Simulation summary

Calculations on tetragonal AsIn4N2P (I-4) with DFT (r2SCAN) yield a mean atomic volume of 20.6 A^3/atom.

Calculations on monoclinic InKO6Si2 (C2/c) with MACE-MPA-0 (machine-learned potential) yield a G_H of 55.90 GPa, a modulus of elasticity (Hill average) of 141.3 GPa, a maximum phonon frequency at Γ (simulation cell) of 981.8 cm⁻¹, a Poisson's ratio from the Hill-averaged bulk and shear moduli of 0.264, a longitudinal sound velocity v_l (polycrystalline) of 6.633 km s⁻¹ and a v_t (polycrystal) of 3.755 km s⁻¹.

Calculations on Ge5Si (P3m1) (+0.8% uniaxial strain along [0001]) with DFT (r2SCAN) yield a strain-induced change in total energy of 0.598 meV atom⁻¹ and an axial stress under uniaxial loading (tensile positive) of 1.261 GPa.

With DFT (PBEsol), we obtain for rhombohedral Bi2Zr3 (R-3m) a formation energy per atom of -0.32 eV atom⁻¹.

With MACE-MPA-0 (machine-learned potential), we obtain for trigonal ordered Hf0.5Ti1.5Ga (P-3m1) an elastic constant C44 of 74.60 GPa, a Poisson's ratio from the Hill-averaged bulk and shear moduli of 0.258, a longitudinal sound velocity v_l (polycrystalline) of 5.510 km s⁻¹, a v_t (polycrystal) of 3.145 km s⁻¹ and a Debye temperature (elastic) of 404.8 K.

With PET-MAD-S 1.6 (machine-learned potential), we obtain for hexagonal LiRh6Si4 (P-6m2) a formation energy per atom of -0.79 eV atom⁻¹.

Calculations on tetragonal FeRh2Ta (P4/mmm) with HISS (remark: doubtful: it relaxed to a cell whose proportions differ from the given one's by over 8%) yield a N(E) within ~0.2 eV of E_F of 0.227 states/eV per atom, a spin polarisation near the Fermi level of -56.49 % and a maximum atom-resolved spin moment of 3.348 Bohr magnetons.

With revTPSS, we obtain for monoclinic HfPt2S6Se2Zr (Cm) (remark: doubtful: it includes the strain energy of another functional's geometry) a formation energy per atom of -0.94 eV atom⁻¹.